Calculated properties

Calculations on ZnCrF5 [P-1] with r²SCAN+U yield a bulk modulus K of 44 GPa.

Calculations on Li2PdGe [F-43m] with PBEsol yield a bulk modulus K of 84 GPa.